Task: estimate the r2SCAN meta-GGA result for CeNi (space group Cmcm).
Answer: energy width ΔE of the hyperbolic window 0.00 eV and ⟨ε$_2$^inter⟩ (800–2500 nm) 35

Q: What does r2SCAN meta-GGA give for NbNi$_8$RhAl$_2$ (space group P4/mmm)?
A: The energy width ΔE of the hyperbolic window is 0.00 eV and the ⟨ε$_2$^inter⟩ (800–2500 nm) is 53.

Q: What does r2SCAN meta-GGA give for Sc3Ni8Sn (space group R3m)?
A: The energy width ΔE of the hyperbolic window is 0.00 eV and the ⟨ε$_2$^inter⟩ (800–2500 nm) is 44.

Q: What does r2SCAN meta-GGA give for Cu$_3$In (space group I4/mmm)?
A: The energy width ΔE of the hyperbolic window is 0.00 eV and the ⟨ε$_2$^inter⟩ (800–2500 nm) is 2.5.